DFT results

Crystal & Case & Functional & Result \\
\hline
an isolated pair of neutral C and Cd atoms & lowest electronic state found, spin-unrestricted & scalar-relativistic r2SCAN & ⟨S**2⟩ at r = 1.6 Å 2.05; ⟨S**2⟩ at r = 1.8 Å 2.16; ⟨S**2⟩ at r = 2 Å 2.21 \\
pair of neutral Hf atoms in vacuum & lowest state identified, spin-unrestricted SCF & scalar-relativistic r2SCAN & ⟨S**2⟩ at r = 1.5 Å 1.01; ⟨S**2⟩ at r = 1.6 Å 1.01; ⟨S**2⟩ at r = 1.8 Å 2.01; ⟨S**2⟩ at r = 2 Å 2.03; ⟨S**2⟩ at r = 2.2 Å 2.04 \\
an isolated pair of neutral Be and Ca atoms & lowest electronic state found, spin-unrestricted & scalar-relativistic r2SCAN & ⟨S**2⟩ at r = 2.2 Å 2.06; ⟨S**2⟩ at r = 2.4 Å 2.07; ⟨S**2⟩ at r = 2.6 Å 2.08; ⟨S**2⟩ at r = 2.8 Å 0.58 \\
neutral Ni atom interacting with a neutral Br atom in vacuum & lowest state identified, spin-unrestricted SCF & scalar-relativistic r2SCAN & ⟨S**2⟩ at r = 2 Å 0.80 \\
neutral P atom interacting with a neutral Cl atom in vacuum & lowest state identified, spin-unrestricted SCF & scalar-relativistic r2SCAN & ⟨S**2⟩ at r = 0.15 Å 0.00; ⟨S**2⟩ at r = 0.2 Å 0.00; ⟨S**2⟩ at r = 0.25 Å 0.00; ⟨S**2⟩ at r = 0.3 Å 0.00; ⟨S**2⟩ at r = 0.35 Å 0.00; ⟨S**2⟩ at r = 0.4 Å 1.00 \\
an isolated pair of neutral H and Rh atoms & lowest electronic state found, spin-unrestricted & scalar-relativistic r2SCAN & ⟨S**2⟩ at r = 0.25 Å 0.00; ⟨S**2⟩ at r = 0.3 Å 2.00; ⟨S**2⟩ at r = 0.35 Å 2.00; ⟨S**2⟩ at r = 0.4 Å 2.00; ⟨S**2⟩ at r = 0.45 Å 2.00; ⟨S**2⟩ at r = 0.5 Å 2.00 \\
an isolated pair of neutral Kr and I atoms & lowest electronic state found, spin-unrestricted & scalar-relativistic r2SCAN & ⟨S**2⟩ at r = 2.2 Å 0.75; ⟨S**2⟩ at r = 2.4 Å 0.75; ⟨S**2⟩ at r = 2.6 Å 0.75; ⟨S**2⟩ at r = 2.8 Å 0.75; ⟨S**2⟩ at r = 3 Å 0.75; ⟨S**2⟩ at r = 3.25 Å 0.75 \\
neutral Be atom interacting with a neutral Pb atom in vacuum & lowest state identified, spin-unrestricted SCF & scalar-relativistic r2SCAN & ⟨S**2⟩ at r = 0.15 Å 0.00; ⟨S**2⟩ at r = 0.2 Å 0.00; ⟨S**2⟩ at r = 0.25 Å 0.00; ⟨S**2⟩ at r = 0.3 Å 0.00; ⟨S**2⟩ at r = 0.35 Å 0.00; ⟨S**2⟩ at r = 0.4 Å 0.00 \\
an isolated pair of neutral Ca and V atoms & lowest electronic state found, spin-unrestricted & scalar-relativistic r2SCAN & ⟨S**2⟩ at r = 1.1 Å 3.76; ⟨S**2⟩ at r = 1.2 Å 3.77; ⟨S**2⟩ at r = 1.3 Å 3.78; ⟨S**2⟩ at r = 1.4 Å 3.80; ⟨S**2⟩ at r = 1.5 Å 8.77; ⟨S**2⟩ at r = 1.6 Å 8.79 \\
neutral K atom interacting with a neutral Se atom in vacuum & lowest state identified, spin-unrestricted SCF & scalar-relativistic r2SCAN & ⟨S**2⟩ at r = 1.8 Å 0.75; ⟨S**2⟩ at r = 2 Å 0.75; ⟨S**2⟩ at r = 2.2 Å 0.76; ⟨S**2⟩ at r = 2.4 Å 0.76 \\
neutral He atom interacting with a neutral Zr atom in vacuum & lowest state identified, spin-unrestricted SCF & scalar-relativistic r2SCAN & ⟨S**2⟩ at r = 1.3 Å 6.00; ⟨S**2⟩ at r = 1.4 Å 6.00; ⟨S**2⟩ at r = 1.5 Å 6.00; ⟨S**2⟩ at r = 1.6 Å 6.00; ⟨S**2⟩ at r = 1.8 Å 6.00; ⟨S**2⟩ at r = 2 Å 6.00 \\
neutral P atom interacting with a neutral Zn atom in vacuum & lowest state identified, spin-unrestricted SCF & scalar-relativistic r2SCAN & ⟨S**2⟩ at r = 1.1 Å 0.76; ⟨S**2⟩ at r = 1.2 Å 0.76; ⟨S**2⟩ at r = 1.3 Å 0.76; ⟨S**2⟩ at r = 1.4 Å 0.76; ⟨S**2⟩ at r = 1.5 Å 0.76; ⟨S**2⟩ at r = 1.6 Å 0.76 \\
neutral Sb atom interacting with a neutral Lu atom in vacuum & lowest state identified, spin-unrestricted SCF & scalar-relativistic r2SCAN & ⟨S**2⟩ at r = 0.9 Å 2.01; ⟨S**2⟩ at r = 1 Å 2.01; ⟨S**2⟩ at r = 1.1 Å 2.01; ⟨S**2⟩ at r = 1.2 Å 2.01; ⟨S**2⟩ at r = 1.3 Å 2.01; ⟨S**2⟩ at r = 1.4 Å 2.01 \\
neutral Na atom interacting with a neutral As atom in vacuum & lowest state identified, spin-unrestricted SCF & scalar-relativistic r2SCAN & ⟨S**2⟩ at r = 1.8 Å 2.01; ⟨S**2⟩ at r = 2 Å 2.01; ⟨S**2⟩ at r = 2.2 Å 2.01; ⟨S**2⟩ at r = 2.4 Å 2.02 \\
neutral Ne atom interacting with a neutral Ca atom in vacuum & lowest state identified, spin-unrestricted SCF & scalar-relativistic r2SCAN & ⟨S**2⟩ at r = 0.125 Å 0.00; ⟨S**2⟩ at r = 0.15 Å 0.00; ⟨S**2⟩ at r = 0.2 Å 0.00; ⟨S**2⟩ at r = 0.25 Å 0.00; ⟨S**2⟩ at r = 0.3 Å 0.00; ⟨S**2⟩ at r = 0.35 Å 0.00 \\
neutral Ne atom interacting with a neutral Mg atom in vacuum & lowest state identified, spin-unrestricted SCF & scalar-relativistic r2SCAN & ⟨S**2⟩ at r = 0.8 Å 0.00; ⟨S**2⟩ at r = 0.9 Å 0.00; ⟨S**2⟩ at r = 1 Å 0.00; ⟨S**2⟩ at r = 1.1 Å 0.00; ⟨S**2⟩ at r = 1.2 Å 0.00; ⟨S**2⟩ at r = 1.3 Å 0.00 \\
an isolated pair of neutral C and V atoms & lowest electronic state found, spin-unrestricted & scalar-relativistic r2SCAN & ⟨S**2⟩ at r = 1.4 Å 1.01 \\
neutral Tc atom interacting with a neutral Rh atom in vacuum & lowest state identified, spin-unrestricted SCF & scalar-relativistic r2SCAN & ⟨S**2⟩ at r = 0.7 Å 6.35; ⟨S**2⟩ at r = 0.8 Å 6.07; ⟨S**2⟩ at r = 0.9 Å 6.07; ⟨S**2⟩ at r = 1 Å 6.08; ⟨S**2⟩ at r = 1.1 Å 2.01; ⟨S**2⟩ at r = 1.2 Å 2.01 \\
neutral Ar atom interacting with a neutral Ba atom in vacuum & lowest state identified, spin-unrestricted SCF & scalar-relativistic r2SCAN & ⟨S**2⟩ at r = 0.25 Å 2.06; ⟨S**2⟩ at r = 0.3 Å 3.01; ⟨S**2⟩ at r = 0.35 Å 2.00; ⟨S**2⟩ at r = 0.4 Å 0.28; ⟨S**2⟩ at r = 0.45 Å 0.00; ⟨S**2⟩ at r = 0.5 Å 0.00 \\
neutral F atom interacting with a neutral Cd atom in vacuum & lowest state identified, spin-unrestricted SCF & scalar-relativistic r2SCAN & ⟨S**2⟩ at r = 1.1 Å 0.75; ⟨S**2⟩ at r = 1.2 Å 0.75; ⟨S**2⟩ at r = 1.3 Å 0.75; ⟨S**2⟩ at r = 1.4 Å 0.75; ⟨S**2⟩ at r = 1.5 Å 0.75; ⟨S**2⟩ at r = 1.6 Å 0.75 \\
neutral Zn atom interacting with a neutral La atom in vacuum & lowest state identified, spin-unrestricted SCF & scalar-relativistic r2SCAN & ⟨S**2⟩ at r = 1.3 Å 0.77; ⟨S**2⟩ at r = 1.4 Å 0.77; ⟨S**2⟩ at r = 1.5 Å 0.77; ⟨S**2⟩ at r = 1.6 Å 0.77; ⟨S**2⟩ at r = 1.8 Å 0.77; ⟨S**2⟩ at r = 2 Å 3.76 \\
an isolated pair of neutral I and Ba atoms & lowest electronic state found, spin-unrestricted & scalar-relativistic r2SCAN & ⟨S**2⟩ at r = 2.4 Å 0.75; ⟨S**2⟩ at r = 2.6 Å 0.75 \\
an isolated pair of neutral Na and Ar atoms & lowest electronic state found, spin-unrestricted & scalar-relativistic r2SCAN & ⟨S**2⟩ at r = 2.6 Å 0.75; ⟨S**2⟩ at r = 2.8 Å 0.75; ⟨S**2⟩ at r = 3 Å 0.75; ⟨S**2⟩ at r = 3.25 Å 0.75 \\
neutral Fe atom interacting with a neutral Ru atom in vacuum & lowest state identified, spin-unrestricted SCF & scalar-relativistic r2SCAN & ⟨S**2⟩ at r = 1.2 Å 0.62; ⟨S**2⟩ at r = 1.3 Å 0.46; ⟨S**2⟩ at r = 1.4 Å 0.34; ⟨S**2⟩ at r = 1.5 Å 2.07; ⟨S**2⟩ at r = 1.6 Å 6.07; ⟨S**2⟩ at r = 1.8 Å 6.13 \\
pair of neutral Ni atoms in vacuum & lowest state identified, spin-unrestricted SCF & scalar-relativistic r2SCAN & ⟨S**2⟩ at r = 0.6 Å 2.01; ⟨S**2⟩ at r = 0.7 Å 2.01; ⟨S**2⟩ at r = 0.8 Å 6.00; ⟨S**2⟩ at r = 0.9 Å 6.01; ⟨S**2⟩ at r = 1 Å 6.01; ⟨S**2⟩ at r = 1.1 Å 2.02 \\
an isolated pair of neutral Co and Br atoms & lowest electronic state found, spin-unrestricted & scalar-relativistic r2SCAN & ⟨S**2⟩ at r = 0.25 Å 0.00; ⟨S**2⟩ at r = 0.3 Å 0.00; ⟨S**2⟩ at r = 0.35 Å 2.00; ⟨S**2⟩ at r = 0.4 Å 2.01; ⟨S**2⟩ at r = 0.45 Å 6.00; ⟨S**2⟩ at r = 0.5 Å 0.00 \\
an isolated pair of neutral Na and Rb atoms & lowest electronic state found, spin-unrestricted & scalar-relativistic r2SCAN & ⟨S**2⟩ at r = 0.2 Å 2.00; ⟨S**2⟩ at r = 0.25 Å 2.00; ⟨S**2⟩ at r = 0.3 Å 1.00; ⟨S**2⟩ at r = 0.35 Å 1.00; ⟨S**2⟩ at r = 0.4 Å 1.00; ⟨S**2⟩ at r = 0.45 Å 1.00 \\
neutral Cl atom interacting with a neutral Co atom in vacuum & lowest state identified, spin-unrestricted SCF & scalar-relativistic r2SCAN & ⟨S**2⟩ at r = 0.2 Å 0.00; ⟨S**2⟩ at r = 0.25 Å 0.00; ⟨S**2⟩ at r = 0.3 Å 6.01; ⟨S**2⟩ at r = 0.35 Å 0.00; ⟨S**2⟩ at r = 0.4 Å 0.00; ⟨S**2⟩ at r = 0.45 Å 0.00 \\
an isolated pair of neutral B and Ta atoms & lowest electronic state found, spin-unrestricted & scalar-relativistic r2SCAN & ⟨S**2⟩ at r = 0.15 Å 2.00; ⟨S**2⟩ at r = 0.2 Å 2.00; ⟨S**2⟩ at r = 0.25 Å 1.00; ⟨S**2⟩ at r = 0.3 Å 1.00; ⟨S**2⟩ at r = 0.35 Å 1.00; ⟨S**2⟩ at r = 0.4 Å 2.01 \\
neutral Si atom interacting with a neutral Hf atom in vacuum & lowest state identified, spin-unrestricted SCF & scalar-relativistic r2SCAN & ⟨S**2⟩ at r = 2 Å 0.40; ⟨S**2⟩ at r = 2.2 Å 0.15 \\
an isolated pair of neutral Ru and Bi atoms & lowest electronic state found, spin-unrestricted & scalar-relativistic r2SCAN & ⟨S**2⟩ at r = 0.9 Å 3.76; ⟨S**2⟩ at r = 1 Å 3.76; ⟨S**2⟩ at r = 1.1 Å 3.76; ⟨S**2⟩ at r = 1.2 Å 3.76; ⟨S**2⟩ at r = 1.3 Å 3.76; ⟨S**2⟩ at r = 1.4 Å 0.76 \\
neutral I atom interacting with a neutral Au atom in vacuum & lowest state identified, spin-unrestricted SCF & scalar-relativistic r2SCAN & ⟨S**2⟩ at r = 0.9 Å 0.90; ⟨S**2⟩ at r = 1 Å 0.00; ⟨S**2⟩ at r = 1.1 Å 0.00; ⟨S**2⟩ at r = 1.2 Å 0.00; ⟨S**2⟩ at r = 1.3 Å 0.00; ⟨S**2⟩ at r = 1.4 Å 0.00 \\